DFT results

GGA-PBEsol predicts that Ba2RuIrGa6 (Fm-3m) has a N(E) within ~0.4 eV of EF of 0.368 states/eV per atom.

AM05 predicts that AgS4Zr2 (#141) has a N(E) within ~0.4 eV of EF of 0.385 states/eV per atom.